Calculated properties

- K$_2$AuCuTe$_2$ (space group #12): PET-OMat-S (machine-learned potential) cell volume per atom 37 Å3/atom